Simulation summary

Sr3SeS2 [P-3m1] was studied in PBEsol (remark: doubtful: it relaxed to a cell whose proportions differ from the given one's by over 8%), where its electron effective mass equals 0.39 m_e. A 2D slab of GeSe [R-3m] (3 layers) was studied in LDA (remark: doubtful: the gap is so narrow that the bands may be inverted), where its electron effective mass equals 0.26 m_e. Within AM05, Cs2RbKCd4P4 [C2/m] is found to have an electron effective mass of 0.05 m_e. CsZnTlF4 [Fmm2] was studied in PBEsol, where its electron effective mass equals 0.58 m_e. Within N12-SX, a sheet of TeO3 [C2/m] (1 layer) is found to have an electron effective mass of 0.49 m_e. Within LDA, MgGa2Se2Te2 [C2] (remark: doubtful) is found to have an electron effective mass of 0.17 m_e. A 2D slab of CdAt₂ [R-3m] (4 layers) was studied in HSE06+D3, where its electron effective mass equals 0.16 m_e. Within rVV10, Tl₂O₂ClBr [Pmm2] is found to have an electron effective mass of 0.16 m_e. Within HISS, a sheet of InGa5Te4S2 [Cm] (2 layers) is found to have an electron effective mass of 0.31 m_e. Within r²SCAN, BaMgBi2O5 [Immm] is found to have an electron effective mass of 0.35 m_e. Within r²SCAN, Mg₂InAsN₄ [Pmn2₁] is found to have an electron effective mass of 0.21 m_e. Within rev-vdW-DF2, Bi7SbS12 [Pm] is found to have an electron effective mass of 0.43 m_e. Within r²SCAN, Sc₂Te₃ [R-3c] (remark: doubtful) is found to have an electron effective mass of 0.75 m_e. Within r²SCAN, Tl₂ZnSnSe₄ [I-42m] is found to have an electron effective mass of 0.40 m_e. Within GAM, Si11Ge [C2] (remark: doubtful) is found to have an electron effective mass of 0.23 m_e. In₂Al₂BAs₅ [Cm] was studied in r²SCAN, where its electron effective mass equals 0.33 m_e. Rb2CdNiF6 [Fm-3m] was studied in r²SCAN (remark: not the ground state), where its electron effective mass equals 1.37 m_e. Be₂GeSiAs₃P [P1] was studied in PBEsol, where its electron effective mass equals 0.30 m_e. Within r2SCAN+D3(BJ)-ATM, InGaS2Se [Cmc21] is found to have an electron effective mass of 0.21 m_e. Within r2SCAN+D3(BJ), BaAlGaSe₄ [Ama2] is found to have an electron effective mass of 0.44 m_e. Within PBEsol, LaLuO₃ [P6₃/mmc] is found to have an electron effective mass of 0.43 m_e. NaNbRhIn [F-43m] was studied in r2SCAN+SOC (remark: doubtful), where its electron effective mass equals 0.20 m_e. Within optPBE-vdW, Cd₃ZnSTe₃ [R3m] (remark: doubtful: the gap is so narrow that the bands may be inverted) is found to have an electron effective mass of 0.05 m_e. A 2D slab of TiCl₂ [R3m] (1 layer) was studied in HSE06+D3(BJ), where its electron effective mass equals 1.57 m_e.